First-principles data

At the r2SCAN+rVV10 level, the etch step (*Si)2(*SiCl)SiCl + Cl(g) → Si-Cl-Si, with the radical bridging the two atoms whose bond has parted (Cl• breaking the Si-Si dimer bond; doped with P; P in place of a subsurface Si, two bonds from the site) on Si(100)-(2×1) passivated with one Cl per dimer atom (two per dimer) (surface unit cell of 1.18 nm²) (remark: a structure isn't fully relaxed) shows a length of the newly formed Si-Cl bond in the product of 2.25 angstrom.